Calculated properties

1. C6H16Br4N2Pb (P2_1/c): r2SCAN+rVV10 hole mass (along c) 0.42 m_e, hole mass (along b) 0.44 m_e
2. Na2ZnSe2 (Ibam): r²SCAN hole mass (along c) 1.2 m_e, hole mass (along b) 1.4 m_e, hole mass (along a) 1.7 m_e
3. Rb2CdO2 (Pbcn): r²SCAN hole mass (along c) 5.0 m_e, hole mass (along b) 8.3 m_e, hole mass (along a) 18 m_e
4. CsBrF (I4/mmm): r2SCAN+rVV10 hole mass (in the ab plane) 2.1 m_e
5. Li3BaFeN3 (R-3): r²SCAN hole mass (in the ab plane) 13 m_e, hole mass (along c) 2.4 m_e
6. LuBiO4 (C2/c): r²SCAN hole mass (at 10° from c) 2.4 m_e, hole mass (at 10° from the normal to the bc plane) 3.2 m_e, hole mass (along b) 9.8 m_e
7. Y4C7 (P2_1/c): r²SCAN hole mass (at 4° from c) 0.54 m_e, hole mass (along b) 0.79 m_e, hole mass (at 4° from the normal to the bc plane) 1.1 m_e
8. Mn4(PO4)3 (P-1): r2SCAN+U hole mass (at 2° from b) 12 m_e, hole mass (at 10° from [10−1]) 16 m_e
9. Ra2YWO6 (R-3m): r2SCAN+U hole mass (in the ab plane) 4.2 m_e, hole mass (along c) 3.0 m_e
10. C12H8ClNO2S2 (P-1): r2SCAN+rVV10 hole mass (along b) 3.4 m_e, hole mass (at 15° from [10−1]) 37 m_e
11. Ba2RhRuO6 (C2/m): r²SCAN hole mass (at 7° from the normal to the ab plane) 1.1 m_e, hole mass (along b) 2.0 m_e, hole mass (at 7° from a) 2.5 m_e
12. Ag3NbCl8 (C222): r2SCAN+rVV10 hole mass (along c) 0.70 m_e, hole mass (along b) 1.0 m_e
13. Cs3GaSe3 (P2_1/c): r2SCAN+rVV10 hole mass (along c) 2.7 m_e, hole mass (normal to the bc plane) 22 m_e, hole mass (along b) 29 m_e
14. InGaTeO6 (P-31c): r²SCAN hole mass (in the ab plane) 15 m_e, hole mass (along c) 3.2 m_e
15. CsHoCoSe3 (Cmcm): r2SCAN+rVV10 hole mass (along c) 0.52 m_e, hole mass (along a) 0.79 m_e, hole mass (along b) 47 m_e
16. KYGe2O6 (C2/c): r²SCAN hole mass (at 12° from [10−1]) 4.5 m_e, hole mass (along b) 5.5 m_e, hole mass (at 22° from [101]) 10 m_e
17. NbSb3O8 (Pc): r²SCAN hole mass (along b) 2.5 m_e, hole mass (at 12° from c) 3.9 m_e, hole mass (at 12° from the normal to the bc plane) 9.9 m_e
18. HoAlO3 perovskite: r²SCAN hole mass (along b) 1.8 m_e, hole mass (along a) 2.0 m_e, hole mass (along c) 3.6 m_e
19. AgMn(SO4)2 (C2/m): r2SCAN+U hole mass (at 12° from [10−1]) 2.0 m_e, hole mass (along b) 5.2 m_e, hole mass (at 7° from [101]) 12 m_e
20. ZnFeF5 (P2_1/c): r2SCAN+U hole mass (at 20° from the normal to the bc plane) 3.6 m_e, hole mass (along b) 3.6 m_e, hole mass (at 8° from [10−1]) 41 m_e
21. BaMnSn2Se4 (Cmcm): r2SCAN+rVV10 hole mass (along a) 0.14 m_e, hole mass (along b) 0.30 m_e, hole mass (along c) 0.35 m_e
22. SeS2 (C2): r2SCAN+rVV10 hole mass (along c) 0.53 m_e, hole mass (along b) 1.3 m_e, hole mass (normal to the bc plane) 1.3 m_e
23. Ba2AsN2 (C2/m): r2SCAN+rVV10 hole mass (at 10° from c) 1.1 m_e, hole mass (at 10° from the normal to the bc plane) 1.9 m_e, hole mass (along b) 2.1 m_e
24. Rb3Cm(PO4)2 (P-3m1): r²SCAN hole mass (in the ab plane) 8.0 m_e, hole mass (along c) 19 m_e
25. Sr2Zn3(PO4)2(TeO3)2 (P2_1/c): r²SCAN hole mass (along b) 6.0 m_e, hole mass (along a) 12 m_e
26. Tl2FeCrF6 (I4/mmm): r2SCAN+U hole mass (along c) 2.3 m_e
27. Pb2ScPaS6 (R3): r2SCAN+rVV10 hole mass (in the ab plane) 2.2 m_e, hole mass (along c) 1.9 m_e
28. Ca3TeO6 (R-3): r²SCAN hole mass (in the ab plane) 3.8 m_e, hole mass (along c) 5.2 m_e
29. Rb2Tl3NpS6 (C2/m): r2SCAN+rVV10 hole mass (at 8° from the normal to the ab plane) 1.1 m_e, hole mass (along b) 2.4 m_e, hole mass (at 8° from a) 3.0 m_e
30. CaC2 (Immm): r²SCAN hole mass (along b) 0.55 m_e, hole mass (along a) 2.1 m_e, hole mass (along c) 3.5 m_e
31. Sb2SiTe4 (R-3m): r2SCAN+rVV10 hole mass (in the ab plane) 0.055 m_e, hole mass (along c) 0.47 m_e
32. CuNO3 (R-3c): r²SCAN hole mass (in the ab plane) 2.5 m_e, hole mass (along c) 3.4 m_e